DFT results

formula  symmetry  case  functional  remark  result  measured
orthorhombic CdGa2O4  Imma, No. 74  -  PBEsol  -  transverse acoustic velocity vT in polycrystalline form 3.158 km/s; θD^el 468.9 K  -
orthorhombic BaAuZn2Ga  Imm2, No. 44  -  r2SCAN  -  DOS near EF (about ±0.2 eV) 0.462 states/eV per atom; unscreened plasma energy averaged over polarisation directions 4.488 eV; (ρλ)_avg over directions 17.16 10⁻¹⁶ Ω m²  -
tetragonal Pb2CdSnTe4  P4mm, No. 99  -2.4% biaxial strain in the (110) plane, other dimensions held  r2SCAN  -  mean nearest-neighbour (NN) spacing 3.025 Å; shortest Pb–neighbor distance in the first coordination shell 3.111 Å; distance from lead to the furthest atom in its first coordination sphere 3.267 Å  -
rock-salt TiC  Fm-3m  +2% uniaxial strain along [111]  HISS  without LO-TO splitting  highest-frequency Γ mode without LO–TO splitting 524 1/cm  -
AlB2-type YB2  P6/mmm  -  PBEsol  -  phonon resistivity ρph perpendicular to c at T = 300 K 11.96 μΩ cm; c-axis electron-phonon resistivity at 300 K 14.44 μΩ cm; total EPC strength λ 0.375; conduction-electron mean free path at 300 K 10.17 nm  resistivity 39 μΩ cm (AlB2 type, single crystal, in the basal plane), resistivity 39 μΩ cm (298 K)
Sn3TeSe5  R3  -  r2SCAN+rVV10+SOC  -  atomic volume 27.5 Å^3/atom  -
monoclinic Sc2NbVO7  Cm, No. 8  -  PBEsol  -  K0 128 GPa  -
rhombohedral Cd4ZnS4Se  R3m, No. 160  +2.4% biaxial strain in the (0001) plane  PBEsol  doubtful  average high-frequency dielectric constant 6.742; long-wavelength index of refraction (isotropic average) 2.597  -
tetragonal Ti2FeIr2PdAl2  P-4m2, No. 115  -1% biaxial strain in the (001) plane  AM05  -  theoretical E_gap 0.00 eV  -
tetragonal RbNaTl2Si2  P4mm, No. 99  -  HSE06  -  theoretical E_gap 0.00 eV  -
BaCa3Se4  P4/mmm  -  PBEsol  -  wavenumber of the lowest-lying optical phonon at the Brillouin zone centre (negative if imaginary) 45.58 1/cm; average high-frequency dielectric constant 5.778; long-wavelength index of refraction (isotropic average) 2.404; ne − no 0.001  -
cubic NbV4W  F-43m, No. 216  -  PBEsol+SOC  -  DOS near EF (about ±0.2 eV) 0.562 states/eV per atom  -
Cs5AgCl4  I4/mmm  -  PBEsol+D3(BJ)  -  ΔEf -1.62 eV atom⁻¹  -
monoclinic Ag2Pb2Se3  C2/m, No. 12  -  r2SCAN  -  calculated density 7.608 g cm⁻³; mean nearest-neighbour (NN) spacing 2.750 Å; unit-cell parameter a 13.33 Å; lattice constant b 4.469 Å; c-axis lattice parameter 7.241 Å; lattice angle β of the conventional cell 118.7 °  -
Eu2Au4ZnGaIn2  C222  -  r2SCAN  -  atomic volume 22.5 Å^3/atom  -
orthorhombic GeH3Cl  Cmc21, No. 36  at 4 GPa  rVV10  without LO-TO splitting  highest-frequency Γ mode without LO–TO splitting 2202 1/cm  -